Simulation summary

Q: What does r²SCAN give for Pt4MgGa5 [Cm] (+1% uniaxial strain along [001])?
A: The longest Pt bond length in the first coordination shell is 3.091 Å and the average transverse strain is -0.346 %.

Task: estimate the PET-MAD-S 1.6 (machine-learned potential) result for InScPo2 [No. 164].
Answer: min. optical phonon freq. at Γ (imag. as negative) 34.72 cm-1